DFT results

formula; system; theory; remark; result
amorphous phase of In-Ga-Zn-O with 3:1:1 cation stoichiometry; O atom (of those within 4 Å) whose 1s level changes most at an O vacancy holding one H (charge +1); DFT (r2SCAN); "such values missed their lab check; a learned potential made the glass; some sites include a lasting rearrangement of the glass"; "average magnitude of C_Q = e²qQ/h for ¹⁷O across 24 sites 3.32 MHz; minimum magnitude of the ¹⁷O quadrupolar coupling constant C_Q over 24 sites 1.23 MHz; ¹⁷O C_Q magnitude (max of 24 sites) 5.47 MHz; variability (1 SD) in the magnitude of the ¹⁷O QCC (C_Q) across 24 sites 1.31 MHz; mean magnitude of the ¹⁷O quadrupolar coupling constant C_Q over the 5 sites coordinated by 2 In and 2 Zn 3.07 MHz; magnitude of the ¹⁷O quadrupole coupling constant C_Q (e²qQ/h), mean of 3 sites bonded to 3 In 4.48 MHz"
a-InGaO (In:Ga = 1:5); O atom (of those within 4 Å) whose 1s level changes most at an O vacancy (charge +2); LAK on r2SCAN geometries; "such values missed their lab check; a learned potential made the glass; some sites aren't minima in HSE06; most sites include a lasting rearrangement of the glass"; "average magnitude of C_Q = e²qQ/h for ¹⁷O across 38 sites 4.96 MHz; minimum magnitude of the ¹⁷O quadrupolar coupling constant C_Q over 38 sites 2.24 MHz; ¹⁷O C_Q magnitude (max of 38 sites) 7.16 MHz; variability (1 SD) in the magnitude of the ¹⁷O QCC (C_Q) across 38 sites 1.17 MHz; magnitude of the ¹⁷O quadrupole coupling constant C_Q (e²qQ/h), mean of 4 sites bonded to 2 Ga 4.89 MHz; magnitude of the ¹⁷O quadrupole coupling constant C_Q (e²qQ/h), mean of 20 sites bonded to 3 Ga 5.25 MHz"
a-GaZnO (Ga:Zn = 5:1); hydroxyl's O at interstitial H (charge +1); HSE06 on r2SCAN geometries; "such values missed their lab check; a learned potential made the glass; some sites include a lasting rearrangement of the glass"; "average magnitude of C_Q = e²qQ/h for ¹⁷O across 33 sites 6.59 MHz; minimum magnitude of the ¹⁷O quadrupolar coupling constant C_Q over 33 sites 3.57 MHz; ¹⁷O C_Q magnitude (max of 33 sites) 8.41 MHz; variability (1 SD) in the magnitude of the ¹⁷O QCC (C_Q) across 33 sites 1.09 MHz; magnitude of the ¹⁷O quadrupole coupling constant C_Q (e²qQ/h), mean of 24 sites bonded to 2 Ga 6.76 MHz; mean magnitude of the ¹⁷O quadrupolar coupling constant C_Q over the 3 sites coordinated by 2 Ga and 1 Zn 6.55 MHz"
a-InGaO (In:Ga = 1:2); O atom (of those within 4 Å) whose 1s level changes most at interstitial H (charge -1); DFT (r2SCAN); "such values missed their lab check; a learned potential made the glass; some sites include a lasting rearrangement of the glass; most sites probably have a lower form"; "mean magnitude of the ¹⁷O quadrupolar coupling constant C_Q over the 4 sites coordinated by 2 In and 2 Ga 2.58 MHz; mean magnitude of the ¹⁷O quadrupolar coupling constant C_Q over the 13 sites coordinated by 1 In and 2 Ga 4.91 MHz"